r²SCAN + spin-orbit coupling predicts that Li4 O6 Ti1 Zr1 in C2 has a valence-band spin splitting of 3 meV and a spin splitting Δ_CB of 0.00 meV.
r²SCAN + spin-orbit coupling predicts that C28H40N2 in P-1 has a valence-band spin splitting of 0.00 meV, a k-linear spin-splitting coefficient of the valence band of 0.00 eV Å, a spin splitting Δ_CB of 0.00 meV and a conduction band spin splitting parameter α_c of 0.00 eV Å.